{"formula": "In-site-doped InGaZnO4 (R3m, W/(W + In) = 6.25 at.%, N_W = 7.7×10²⁰ cm⁻³)", "case": "crystal with Ga and Zn in separate layers, periodic array of neutral dopants, at the undoped r2SCAN lattice, site symmetry 3m, no spin-orbit coupling", "xc": "TASK on r²SCAN geometries", "remark": "not checked against measurements; dopant states pin the Fermi level, so the carrier count is an estimate", "dopant scattering potential for electrons (rms matrix element times cell volume, between states 0.60 Å⁻¹ apart and 1.09 eV from the band edge) [eV Å³]": 70}
{"formula": "Ia-3 phase of In2O3 with yttrium incorporated at 3.12% of its indium sites (9.5×10²⁰ dopants per cm³)", "case": "charge-neutral periodic doping, site bonded to 6 oxygen atoms, cell fixed to the undoped r2SCAN lattice, dopant site symmetry 2, no spin-orbit interaction", "xc": "HSE06 on r²SCAN geometries", "remark": "not checked against measurements; another form is close in energy, and other methods may prefer it", "dopant scattering potential for electrons (rms matrix element times cell volume, between states 0.62 Å⁻¹ apart and 1.21 eV from the band edge) [eV Å³]": 51}